First-principles data

[r2SCAN+rVV10] LiAcSb2Te (P4/nmm): width of the photon-energy range with indefinite permittivity = 1.08 eV, metric chroma (C*) = 24, L* value = 75, a* (CIE 1976 L*a*b*) = -3, colour coordinate b* = 24, lowest principal plasma energy = 0.87 eV
[DFT (r2SCAN)] Cd₁₇Th₂ (R3̄m): crystallographic density D_x = 9.30 g/cc, decomposition energy ΔE_d (compound minus competing phases) = 19 meV/atom, E_coh = 1.69 eV per atom, electronic density of states at the Fermi level N(E_F) = 0.27 per eV per atom
[r2SCAN+rVV10] mercury(II) bromide iodide (Pmmn): electron DOS mass = 0.23 m_0, smallest principal value of the conduction-band effective mass tensor = 0.19 m_0, electron effective mass in the heaviest direction = 0.28 m_0, vertical energy gap from the conduction band edge to the next band up = 1.43 eV, hole density-of-states effective mass = 1.56 m_0, smallest principal effective mass of holes = 0.38 m_0
[Boltzmann transport with scattering in proportion to the density of states (r2SCAN's bands fitted to HSE06's, with spin-orbit coupling)] Sr2GaNbO6 (I4/m), temperature: 600, bands: hse06, doping: 21: thermopower at 600 K for electron doping of 10²¹ cm⁻³ in the DOS scattering model = -133 μV K⁻¹, Seebeck coefficient α with DOS-proportional scattering at a p-type doping level of 10²¹ cm⁻³ and 600 K = 174 μV K⁻¹